Simulation summary

CdMnTe2 (space group Cm, no. 8), (001) biaxial strain, ε = +1% / GGA-PBEsol / highest spin magnetic moment among all atomic sites 4.132 Bohr magnetons / total energy per atom referenced to zero strain 1.259 meV atom⁻¹ / average in-plane stress (tensile positive) 0.652 GPa
TeBr (space group C2/m, no. 12), [010]–[100] shear strain: +3.38% / rev-vdW-DF2 / theoretical electronic band gap 0.60 eV
NbW4Cr5 (space group P4/mmm, no. 123) / GGA-PBEsol / mean density of states in a window of roughly ±0.2 eV centred on EF 0.672 states/eV per atom / Hill-averaged shear modulus GH 123.8 GPa / polycrystalline Young's modulus (Hill) 324.4 GPa / C11 516.8 GPa / C12 166.2 GPa / C13 171.1 GPa
W5Al2C3 (space group R-3m, no. 166) / r²SCAN / ρ_calc 13.15 g/cc / mean NN distance 2.249 Å / cell length a 3.022 Å / c 48.34 Å / average distance from the W site to the atoms in its nearest-neighbour shell 2.135 Å